| Crystal | System | Functional | Remark | Result |
|---|---|---|---|---|
| CH$_3$CH(CH$_3$)O* → CH$_3$C(CH$_3$)O* + H* on N/Ti-terminated TiN(100) | - | harmonic transition-state theory on r2SCAN+rVV10//rev-vdW-DF2 | the same calculation in rev-vdW-DF2 missed its lab check on barriers | base-10 logarithm of the forward reaction rate constant in s⁻¹ at 200 °C 0.2; base-10 logarithm of the forward reaction rate constant in s⁻¹ at 300 °C 2.6; base-10 logarithm of the forward reaction rate constant in s⁻¹ at 400 °C 4.3; log10(k$_{rev}$/s⁻¹) at 300 °C, per site at unit coverages 11.8 |
| Si(111) with one H on each top Si atom | etch step (*Si)SiH(OH)2 + H(g) → *Si• + SiH2(OH)2(g) (H• breaking the last Si-Si back bond), 1.15 nm² surface cell | r2SCAN+rVV10 | not checked against measurements | reaction energy ΔE = E(separated products) − E(separated reactants) -0.99 eV; reaction energy from the separated reactants to the adsorbed products, before desorption -1.28 eV; desorption energy (E$_{des}$) of the gas-phase product 0.29 eV |